Computed values

At the ωB97M-V without VV10//ωB97X-D3(BJ) level, gaseous In(NH2)2 (name: diamidoindium) (remark: not checked against measurements) shows an orientationally averaged static electronic polarizability of 10.0 Å^3.